Calculated properties

Compound; Space group; Case; Functional; Result
Ti3Al3C5; P63/mmc; +2% biaxial strain in the (0001) plane; rSCAN; density of electronic states g(E) within roughly 0.4 eV on either side of the Fermi level 0.134 states/eV per atom
Co2Ni2Cu4Al7; P3m1; -2.4% biaxial strain in the (0001) plane; DFT-PBE; "density of electronic states g(E) within roughly 0.4 eV on either side of the Fermi level 0.674 states/eV per atom; spin polarization near the Fermi level -47.95 %; maximum atom-resolved spin moment 1.404 μ_B; strain energy 15.06 meV atom⁻¹; average in-plane normal stress (+ tensile, − compressive) -7.051 GPa"
FeSb; Cmcm; -0.5% biaxial strain in the (001) plane; rSCAN; "density of electronic states g(E) within roughly 0.4 eV on either side of the Fermi level 0.710 states/eV per atom; maximum atom-resolved spin moment 2.113 μ_B"
Ag2Co2AlGaO6; Pmm2; spins ferromagnetic; DFT-PBE; "density of electronic states g(E) within roughly 0.4 eV on either side of the Fermi level 0.348 states/eV per atom; spin polarization near the Fermi level -89.80 %; maximum atom-resolved spin moment 2.381 μ_B"
Zr3Si3P8; P-6; -; optB88-vdW; density of electronic states g(E) within roughly 0.4 eV on either side of the Fermi level 0.346 states/eV per atom
Sn2Si6C7Ge; P3m1; -3% biaxial strain in the (0001) plane; revPBE; density of electronic states g(E) within roughly 0.4 eV on either side of the Fermi level 0.147 states/eV per atom
Mo5CrN6; C2/m; -1% biaxial strain in the (001) plane; DFT-PBEsol; "density of electronic states g(E) within roughly 0.4 eV on either side of the Fermi level 0.547 states/eV per atom; strain energy 4.515 meV atom⁻¹; average in-plane normal stress (+ tensile, − compressive) -7.456 GPa"
WSiC2; P3m1; at 8 GPa; LAK; density of electronic states g(E) within roughly 0.4 eV on either side of the Fermi level 0.294 states/eV per atom
B27 titanium monosilicide; -; -; DFT-PBE; density of electronic states g(E) within roughly 0.4 eV on either side of the Fermi level 0.401 states/eV per atom
Co3InN; Pm-3m; spins ferromagnetic; DFT (LDA); "density of electronic states g(E) within roughly 0.4 eV on either side of the Fermi level 0.918 states/eV per atom; spin polarization near the Fermi level -29.64 %; maximum atom-resolved spin moment 0.758 μ_B"
W2MoO9; P4/mmm; at 7.5 GPa; DFT-PBE; density of electronic states g(E) within roughly 0.4 eV on either side of the Fermi level 0.092 states/eV per atom
CuFe2Co2Ni7; P-4m2; -; vdW-DF-cx; "density of electronic states g(E) within roughly 0.4 eV on either side of the Fermi level 1.004 states/eV per atom; spin polarization near the Fermi level -54.57 %; maximum atom-resolved spin moment 2.625 μ_B"
TaNbC; P3m1; +1.2% uniaxial strain along [1-100]; DFT-PBE; "density of electronic states g(E) within roughly 0.4 eV on either side of the Fermi level 0.380 states/eV per atom; strain energy 2.091 meV atom⁻¹; uniaxial normal stress (compression negative) 3.940 GPa"
GeSi14C; P3m1; -; DFT-PBEsol; density of electronic states g(E) within roughly 0.4 eV on either side of the Fermi level 0.077 states/eV per atom
Fe3CoPdNi7; Pmm2; +1.5% biaxial strain in the (001) plane; DFT-PBEsol; "density of electronic states g(E) within roughly 0.4 eV on either side of the Fermi level 0.842 states/eV per atom; spin polarization near the Fermi level -56.71 %; maximum atom-resolved spin moment 2.937 μ_B; strain energy 3.864 meV atom⁻¹; average in-plane normal stress (+ tensile, − compressive) 3.717 GPa"
TaNbC2; P-6; -; DFT-PBEsol; density of electronic states g(E) within roughly 0.4 eV on either side of the Fermi level 0.563 states/eV per atom